First-principles data

PET-OMat-S (machine-learned potential) run on Sc3Pt2Sn3 [P-62m] finished: lowest optical phonon at the zone centre (negative if imaginary) = 76.21 cm⁻¹
PBEsol run on Ti4CO5 [C2/m] finished: lowest optical phonon at the zone centre (negative if imaginary) = 113.8 cm⁻¹
PBEsol run on BaZnTiSe4 [P4/nbm] finished: lowest optical phonon at the zone centre (negative if imaginary) = 21.12 cm⁻¹
PBEsol run on Ba3Sr3Ca [P6_3/m] finished: lowest optical phonon at the zone centre (negative if imaginary) = 38.54 cm⁻¹
r2SCAN run on SnZn2Sb2 [I4cm] finished: lowest optical phonon at the zone centre (negative if imaginary) = -49.58 cm⁻¹
PBEsol run on Fe2Ni5 [R-3m] finished: lowest optical phonon at the zone centre (negative if imaginary) = 67.59 cm⁻¹
PBEsol run on HgGa2Se2 [C2/m] finished: lowest optical phonon at the zone centre (negative if imaginary) = 12.93 cm⁻¹
PET-OMat-S (machine-learned potential) run on WIr5Al4 [P4/mmm] finished: lowest optical phonon at the zone centre (negative if imaginary) = 58.00 cm⁻¹